Calculated properties

Task: estimate the PBE result for Rb2AlGaO4 (I-4m2) (remark: doubtful: it includes the strain energy of another functional's geometry).
Answer: mixing enthalpy with respect to Fd-3m RbAlO2 and Fd-3m RbGaO2 -1.782 meV atom⁻¹

Q: What does SevenNet-0+D3(BJ) (machine-learned potential) give for GaAl3Rb4O8 (P-4m2) (remark: doubtful: the cell and its end members may not have kept one structure)?
A: The mixing enthalpy with respect to Fd-3m RbAlO2 and Fd-3m RbGaO2 is -2.219 meV atom⁻¹.